Simulation summary

At the GFN1-xTB (tight binding) level, MgZnGa4O8 in F-43m shows a polycrystalline shear modulus in the Voigt-Reuss-Hill approximation of 37.61 GPa, a Hill-averaged Young's modulus of 99.89 GPa, an elastic constant C11 of 124.2 GPa, an elastic constant C12 of 83.04 GPa, an elastic constant C44 of 56.31 GPa and a Poisson's ratio (Voigt–Reuss–Hill average) of 0.328.
According to DFT-HSE06, Ba2ZrTiO6 in Fm-3m (at 5 GPa) has a calculated direct gap E_g,dir of 3.800 eV.
At the DFT-PBE level, Mg2O6SnZr in #123 shows a CBM effective mass of 0.26 m_e.
According to DFT-r2SCAN, In2PAs in Cm has a calculated E_g of 0.5 eV.
At the GFN1-xTB (tight binding) level, Al2AsP in #115 (-1.2% biaxial strain in the (001) plane) shows a cell volume per atom of 21 Å3/atom.
According to DFT-r2SCAN, AlZr3 in #221 has an electronic density of states near the Fermi level (within about 0.2 eV) of 0.683 states/eV per atom.
According to MACE-MPA-0 (machine-learned potential), NdAuCd in P63/mmc (remark: without LO-TO splitting) has a maximum zone-center phonon frequency (no LO-TO splitting) of 132 cm-1.
According to DFT-PBEsol, LiNa3S4 in #164 (-1.2% biaxial strain in the (0001) plane) has a cell volume per atom of 20 Å3/atom.